Simulation summary

Within r2SCAN+D3(BJ), a sheet of Hf2TaSn2Se10 (C2/m) (2 layers) (remark: doubtful: the cells may differ in a second way, such as a distortion that only some of them made, so their differences needn't come from the stated change) is found to have an energy of cleavage of 0.33 J/m². A molybdenum atom occupying a scandium lattice site (Mo$_{Sc}$) (8-fold site) in scandium germanide (Sc$_{5}$Ge$_{3}$) (P6$_{3}$/mcm) (1 out of 20) was studied in PET-OMat-S (machine-learned potential), where its energy of substitution equals 1.36 eV.